Simulation summary

Formula, Symmetry, Case, Functional, Remark, Effective mass of electrons [m_0]
ZnCdMgSe₃, "P6₃mc, hexagonal", -, r²SCAN+D3(BJ), -, 0.14
BaCs₂I₄, "C2/m, monoclinic", -, HSE12, -, 0.62
SnHf₃S₈, "P2/m, monoclinic", "two-dimensional (2D) nanosheet, 2 layers", HSE06+D3(BJ), -, 0.32
AlGaBAs₃, "Imm2, orthorhombic", -, HISS, -, 0.35
Ta₂Sr₂O₇, "C2/m, monoclinic", -, OFR2, -, 0.55
Ca2MnBr6, C2/m, -, HSE06 hybrid DFT, doubtful, 1.23
Na₁₀AsPO₈Te₂, "P4̄m2, tetragonal", -, r2SCAN meta-GGA, -, 0.36
GaNa₄I₅, "C2/m, monoclinic", -, vdW-DF2, doubtful, 0.60
ordered LiMg₀.₅Zn₀.₅N, "R3m, rhombohedral", -, r²SCAN+D4, -, 0.22
BeLiAs, "P6₃mc, hexagonal", -, r²SCAN+D4, -, 0.40
IrKSe₂, "R3̄m, rhombohedral", -, GGA-PBEsol, -, 0.30
GaB₄As₅, "Imm2, orthorhombic", -, r2SCAN meta-GGA, doubtful, 0.29